DD-PBE0 on HSE06 geometries gives an Au(Al) center in wurtzite AlN (P6_3mc) (charge -1, spin 1/2, about C3v symmetry, nucleus: N with 3 Al at 1.81 to 1.84 Å and 1 Au at 2.20 Å, 2.2 Å from the atom with the most spin, mean of 3 alike) an isotropic part of the nitrogen-14 hyperfine tensor of 2.56 MHz, an axial part b of the ¹⁴N hyperfine interaction (A∥ = a_iso + 2b) of 3.27 MHz, a quadrupolar coupling constant CQ for nitrogen-14 of 1.62 MHz and a spin density integrated over the atom's Voronoi cell of 0.060 electrons. r2SCAN on HSE06 geometries predicts that the (F(i)–Mn(Ga)) defect complex in wurtzite GaN (P6_3mc) (charge +1, spin 1, about Cs symmetry, nucleus: N with 1 Mn at 1.90 Å and 3 Ga at 1.97 to 2.10 Å, 1.9 Å from the atom with the most spin, mean of 2 alike) (remark: may be spin-contaminated; in a test radical the isotropic part was over 25% off the all-electron value) has an isotropic part of the nitrogen-14 hyperfine tensor of -2.47 MHz and an axial part b of the ¹⁴N hyperfine interaction (A∥ = a_iso + 2b) of -2.86 MHz.